Calculated properties

Crystal	Space group	Theory	Result
HfVAl	Cmcm	DFT-r2SCAN	density of states at the Fermi level with spin-orbit coupling 0.56 per eV per atom; cohesive energy with SOC 5.03 eV per atom
CaIrAs	P213	DFT-r2SCAN	density of states at the Fermi level with spin-orbit coupling 0.20 per eV per atom
Ta5VIr2	P-4m2	DFT-r2SCAN	density of states at the Fermi level with spin-orbit coupling 0.37 per eV per atom; cohesive energy with SOC 7.41 eV per atom
Ca8SnBi5	I-4	r2SCAN+rVV10	density of states at the Fermi level with spin-orbit coupling 0.49 per eV per atom
TaNb3C4	Cmmm	DFT-r2SCAN	density of states at the Fermi level with spin-orbit coupling 0.33 per eV per atom; cohesive energy with SOC 7.78 eV per atom
CaMn4Sn6	I-42m	DFT-r2SCAN	density of states at the Fermi level with spin-orbit coupling 0.46 per eV per atom
Fr2NaCaF6	Fm-3m	DFT-r2SCAN	density of states at the Fermi level with spin-orbit coupling 1.06 per eV per atom
Pt8SiB2	C2/m	DFT-r2SCAN	density of states at the Fermi level with spin-orbit coupling 0.35 per eV per atom; cohesive energy with SOC 5.57 eV per atom
Sc5Ir6Ga	Immm	DFT-r2SCAN	density of states at the Fermi level with spin-orbit coupling 0.08 per eV per atom
Hf2RhGa2	P4/mbm	DFT-r2SCAN	density of states at the Fermi level with spin-orbit coupling 0.43 per eV per atom
ScHfGa3	Cmcm	DFT-r2SCAN	density of states at the Fermi level with spin-orbit coupling 0.40 per eV per atom
Sc5Au6Al	Immm	DFT-r2SCAN	density of states at the Fermi level with spin-orbit coupling 0.54 per eV per atom
SrAuCd	Pnma	DFT-r2SCAN	density of states at the Fermi level with spin-orbit coupling 0.52 per eV per atom
Hf6CrRu5	Immm	DFT-r2SCAN	density of states at the Fermi level with spin-orbit coupling 0.39 per eV per atom; cohesive energy with SOC 6.54 eV per atom
RuPtAl2	P4/mmm	DFT-r2SCAN	density of states at the Fermi level with spin-orbit coupling 0.20 per eV per atom; cohesive energy with SOC 5.57 eV per atom
LaPtSi	P213	DFT-r2SCAN	density of states at the Fermi level with spin-orbit coupling 0.46 per eV per atom; cohesive energy with SOC 5.78 eV per atom